First-principles data

## orthorhombic Hf0.5Zr0.5O2 between W(001) electrodes, W atom (bonded to 1 F at 2.20 Å and 7 W at 2.60 to 3.28 Å; bonded to the added F; in the electrode's outer plane that the polarization points towards) at F on O's site (2.1 Å into the orthorhombic Hf0.5Zr0.5O2 from the electrode's outer plane that the polarization points towards) in a stack
r2SCAN ΔSCF results
remark: atoms' shifts narrowly missed their lab check; one small model of the interface
core-level W 4f binding-energy shift (relative to the same atom without the defect): -0.12 eV

## a-HfO₂/ML-WS₂, W atom (bonded to 5 S at 2.37 to 2.41 Å; 2.4 Å from the defect's centre; 3.0 Å into the monolayer WS2 from the other interface) at an S vacancy (charge -1; spin moment 1 μB; 1.5 Å into the monolayer WS2 from the interface) in a stack
PBEsol ΔSCF on HSE06+D3(BJ) geometries results
remark: atoms' shifts narrowly missed their lab check; one small model of the interface; the mean of any spin-split line
core-level W 4f binding-energy shift (relative to the mean line inside the monolayer WS2 without the defect): -0.84 eV